crystal & symmetry & case & experimental value & functional & remark & result \\
\hline
tetragonal Pd3Pt4Si & I4/mmm & - & - & SevenNet-0 (machine-learned potential) & - & volume 15.1 Å³/atom \\
tetragonal Co2BaSb2 & I4/mmm & - & - & PET-OMat-S (machine-learned potential) & - & bulk modulus 47 GPa \\
tetragonal Ni5Co & P4/mmm & - & - & MACE-MPA-0 (machine-learned potential) & - & shear modulus (Hill average) 100.9 GPa; Young's modulus (Hill average) 262.2 GPa; elastic constant C11 377.1 GPa; elastic constant C12 97.03 GPa; elastic constant C13 175.2 GPa; elastic constant C33 313.7 GPa \\
C15 TiCo2 & Fd-3m & +3% biaxial strain in the (110) plane & - & r2SCAN meta-GGA & without LO-TO splitting & highest zone-center phonon frequency 362 cm-1 \\
rhombohedral Sn2Mo3V3 & R32 & - & - & LAK & - & formation energy -0.05 eV/atom \\
cubic SnRhScMg & F-43m & - & - & DFT (PBEsol) & - & lowest optical phonon at the zone centre (negative if imaginary) 62.41 cm⁻¹ \\
cubic AlYLaIn & F-43m & - & - & HSE06 hybrid DFT & without LO-TO splitting & highest zone-center phonon frequency 212 cm-1 \\
BaAu2Bi2 & P21/m & - & - & PET-OMat-S (machine-learned potential) & without LO-TO splitting & highest zone-center phonon frequency 115 cm-1 \\
HfZrMn2Fe2P4 & C222 & - & - & r2SCAN meta-GGA & - & density of states within about 0.4 eV of the Fermi level 0.514 states/eV per atom; highest zone-centre vibration of the computed cell 469.8 cm⁻¹; energy of mixing from ZrMnFeP2 and HfMnFeP2 in the I-4m2 structure 0.710 meV/atom \\
hexagonal ordered Mg0.5Zn1.5Ag & P6/mmm & - & - & rev-vdW-DF2 & - & density of states within about 0.2 eV of the Fermi level 0.302 states/eV per atom \\
monoclinic SiO2 & C2 & - & SiO2 (phase not stated): band gap 9.0 eV (300 K) & HISS & - & calculated band gap 8.40 eV \\
Cu2CaGeS2Te2 & Fmm2 & - & - & DFT-LDA & doubtful: it includes the strain energy of another functional's geometry & formation energy -0.57 eV/atom \\
tetragonal ZnRb2Cl4 & I4/mmm & - & - & vdW-DF-cx & doubtful & hole mass (harmonic mean over directions) 1.346 m_e \\
orthorhombic TiHf4Sc & Amm2 & - & - & PBEsol+DMFT & - & largest lasting moment of a d shell in the paramagnet 0.155 μB; largest instantaneous moment of a d shell 1.641 μB; mass enhancement of the quasiparticles 1.060 \\
orthorhombic RhIr2Ta3Zr6 & Cmmm & (100)-plane biaxial strain: +2.25% & - & HSE06 hybrid DFT & - & density of states within about 0.4 eV of the Fermi level 0.652 states/eV per atom; energy relative to the unstrained cell 15.30 meV/atom; mean in-plane stress, positive in tension 5.450 GPa \\
tetragonal Au2YSi2 & I4/mmm & - & - & DFT (PBEsol) & - & bulk modulus 131 GPa \\
Pt4AsP6N & P1 & - & - & r²SCAN0 & doubtful: it includes the strain energy of another functional's geometry & energy of mixing from Pt2P3N and Pt2AsP3 in the P21 structure 45.70 meV/atom \\
Pb3MgSnTe5 & R3m & - & - & r2SCAN meta-GGA & - & formation energy -0.54 eV/atom \\
cubic RuLa3Sb & Pm-3m & - & - & r2SCAN meta-GGA & - & formation energy -0.69 eV/atom \\
hexagonal AlCu5 & P-62m & - & - & DFT (PBEsol) & - & volume 11.7 Å³/atom \\
Rb2SICl3Br2 & Fmm2 & on the lattice of Cs2SICl3Br2 & - & DFT (PBEsol) & - & mean electronic relative permittivity 4.313; long-wavelength refractive index (mean over directions) 2.077 \\
cubic SnZr3 & Pm-3m & - & - & r2SCAN meta-GGA & - & lattice constant a 4.467 Å; density 7.309 g/cm³; mean distance to the nearest neighbour 3.159 Å; mean distance from Zr to its 12 nearest neighbours 3.159 Å \\
TiCoZn & Cmcm & on the lattice of ZrCoZn & - & HSE06 hybrid DFT & without LO-TO splitting & highest zone-center phonon frequency 251 cm-1 \\
α-cristobalite-like CO2 & - & - & CO2 (solid, Pa-3): density 1.565 g/cm³ (193 K) & DFT (PBEsol) & - & density 3.219 g/cm³; mean distance to the nearest neighbour 1.374 Å; lattice constant a 4.029 Å; lattice constant c 5.596 Å; mean distance from C to its 4 nearest neighbours 1.396 Å \\